Calculated properties

- orthorhombic NbCoNi (Cmcm): HSE06 Debye temperature from elastic constants 447.7 K
- rhombohedral CsKInBi (R3m), at 1 GPa: HSE06 cell parameter a 5.251 angstrom, unit-cell parameter c 20.97 angstrom, density 4.934 g cm⁻³, mean nearest-neighbour distance 3.384 angstrom, shortest Cs–neighbor distance in the first coordination shell 3.648 angstrom, distance from Cs to its farthest first-shell neighbor 3.842 angstrom